DFT-r2SCAN run on Mg2Zn3S5 (R3m), In_Mg (site 2 of 2), sublattice concentration 1/8 finished: lattice constant a = 3.891 Å, lattice constant c = 48.24 Å, mean distance from the doped site to its 4 nearest neighbours = 2.608 Å, change in volume per atom = 1.399 %
DFT-PBE run on LaYTa2O8 (P2), P_O (site 2 of 4), sublattice concentration 1/16 finished: lattice constant a = 5.327 Å, lattice constant b = 5.802 Å, lattice constant c = 5.427 Å, mean distance from the doped site to its nearest neighbour = 2.435 Å, change in volume per atom = 3.855 %
DFT-PBE run on Ti2CN (P-3m1) finished: lattice constant a = 2.990 Å, lattice constant c = 5.138 Å, density = 5.084 g/cm³, mean distance to the nearest neighbour = 2.146 Å, shortest distance between two atoms = 2.141 Å
DFT-PBEsol run on VCr (Pm-3m), Ni_Cr, sublattice concentration 1/16 finished: lattice constant a = 2.876 Å, mean distance from the doped site to its 8 nearest neighbours = 2.513 Å, change in volume per atom = -0.139 %
DFT-r2SCAN run on Ga2PAs (Pm) finished: lattice constant a = 6.807 Å, lattice constant b = 3.930 Å, lattice constant c = 9.622 Å
DFT-r2SCAN run on zirconium nitride (P6_3/mmc) finished: lattice constant a = 3.187 Å, lattice constant c = 5.490 Å
PBE+D3(BJ) run on Re2S3Se (Pm), P_Se, sublattice concentration 1/4 finished: lattice constant a = 5.778 Å, lattice constant b = 3.031 Å, lattice constant c = 6.325 Å, mean distance from the doped site to its 3 nearest neighbours = 2.483 Å, change in volume per atom = -1.216 %
DFT-PBEsol run on MgZnO2 (Pmm2) finished: lattice constant a = 3.005 Å, lattice constant b = 4.240 Å, lattice constant c = 8.992 Å
DFT-PBEsol run on Fe3Co (Cmmm) finished: lattice constant a = 2.786 Å, lattice constant b = 3.960 Å, lattice constant c = 7.930 Å, density = 8.597 g/cm³, mean distance to the nearest neighbour = 2.415 Å, shortest distance between two atoms = 2.413 Å
DFT-r2SCAN run on SnSi2Ge3 (Pmn2_1) finished: lattice constant a = 4.050 Å, lattice constant b = 12.21 Å, lattice constant c = 5.708 Å
DFT-PBEsol run on AlAs, (110) film, about 14 Å thick finished: lattice constant a = 4.020 Å, lattice constant b = 5.685 Å, mean distance to the nearest neighbour = 2.446 Å, height between the outermost atoms = 12.51 Å
PBE+D3(BJ) run on TaWSSe3 (P3m1) finished: lattice constant a = 3.322 Å, lattice constant c = 12.52 Å
DFT-PBE run on TaWMo (Fmm2) finished: lattice constant a = 3.210 Å, lattice constant b = 4.586 Å, lattice constant c = 13.55 Å, density = 15.35 g/cm³, mean distance to the nearest neighbour = 2.741 Å, shortest distance between two atoms = 2.715 Å
DFT-r2SCAN run on Zn2Sn3O8 (P6_3mc), P_O (next to 3 Sn), sublattice concentration 1/16 finished: lattice constant a = 6.305 Å, lattice constant c = 9.453 Å, mean distance from the doped site to its 3 nearest neighbours = 2.508 Å, change in volume per atom = 2.871 %
PBE+D3(BJ) run on NbMoSe4 (P-6m2), Sb_Se (next to 3 Nb), sublattice concentration 1/16 finished: lattice constant a = 3.311 Å, lattice constant c = 12.95 Å, mean distance from the doped site to its 3 nearest neighbours = 2.920 Å, change in volume per atom = 0.334 %
DFT-r2SCAN run on Hf2ZrTa3N6 (P3m1) finished: lattice constant a = 3.039 Å, lattice constant c = 16.67 Å
DFT-PBE run on TiIrSi2 (Pmc2_1) finished: lattice constant a = 3.861 Å, lattice constant b = 4.671 Å, lattice constant c = 6.364 Å, density = 8.573 g/cm³, mean distance to the nearest neighbour = 2.408 Å, shortest distance between two atoms = 2.403 Å
DFT-PBEsol run on ReSnS2Te2 (Imm2) finished: lattice constant a = 6.843 Å, lattice constant b = 8.483 Å, lattice constant c = 11.27 Å
DFT-r2SCAN run on NbSnS2 (P6_3/mmc) finished: lattice constant a = 3.340 Å, lattice constant c = 17.41 Å [observed: a = 3.324, c = 17.37 Å (hexagonal, Sn-intercalated NbS2)]
DFT-PBEsol run on wurtzite aluminum nitride, C_N, 4.17% C substitution finished: lattice constant a = 3.129 Å, lattice constant c = 4.971 Å, mean distance from the doped site to its 4 nearest neighbours = 1.958 Å, change in volume per atom = 0.720 %
DFT-PBEsol run on c-boron arsenide finished: lattice constant a = 4.774 Å [observed: a = 4.78 Å (zincblende, 298 K)]
DFT-PBEsol run on Sn3Ge (C2/c) finished: lattice constant a = 6.236 Å, lattice constant b = 16.01 Å, lattice constant c = 4.246 Å, density = 7.182 g/cm³, mean distance to the nearest neighbour = 2.854 Å, β of the conventional cell = 110.7 °
DFT-PBEsol run on VTaC2 (P4/mmm) finished: lattice constant a = 3.054 Å, lattice constant c = 4.299 Å, density = 10.60 g/cm³, mean distance to the nearest neighbour = 2.150 Å, shortest distance between two atoms = 2.150 Å
DFT-r2SCAN run on rock-salt indium monoselenide finished: lattice constant a = 5.869 Å, density = 6.367 g/cm³, mean distance to the nearest neighbour = 2.935 Å, mean distance from Se to its 6 nearest neighbours = 2.935 Å [observed: InSe (phase not stated): density 5.55 g/cm³]
r²SCAN+D3(BJ) run on Mg2H2O3 (P-3m1) finished: lattice constant a = 3.034 Å, lattice constant c = 7.216 Å, density = 2.846 g/cm³, mean distance to the nearest neighbour = 1.436 Å, mean spacing of the layers = 7.216 Å
PBE+D3(BJ) run on Ga8Se5S3 (P3m1) finished: lattice constant a = 3.703 Å, lattice constant c = 31.37 Å
DFT-r2SCAN run on MgHgSe2 (P3m1) finished: lattice constant a = 4.301 Å, lattice constant c = 6.972 Å
rev-vdW-DF2 run on WMoTe4 (P-3m1), Bi_Te (site 4 of 4), 4.17% Bi substitution finished: lattice constant a = 3.534 Å, lattice constant c = 28.18 Å, mean distance from the doped site to its 3 nearest neighbours = 2.879 Å, change in volume per atom = -0.037 %
DFT-r2SCAN run on Na3AgO2 (Ibam), Mg substituting for Na (site 2 of 2), 1 in 12 finished: lattice constant a = 5.470 Å, lattice constant b = 10.85 Å, lattice constant c = 5.855 Å, mean distance from the doped site to its 4 nearest neighbours = 2.075 Å, change in volume per atom = 0.301 %
DFT-r2SCAN run on TaNbP2 (Cm), Zr_Nb (site 1 of 3), sublattice concentration 1/9 finished: lattice constant a = 15.24 Å, lattice constant b = 3.334 Å, lattice constant c = 10.04 Å, mean distance from the doped site to its 6 nearest neighbours = 2.591 Å, change in volume per atom = 0.902 %
DFT-PBEsol run on KLaRuO4 (I4mm), +3% biaxial strain in the (001) plane finished: lattice constant a = 3.970 Å, lattice constant c = 12.27 Å
DFT-PBEsol run on magnesium scandium selenide (I4_1/amd) finished: lattice constant a = 7.848 Å, lattice constant c = 11.08 Å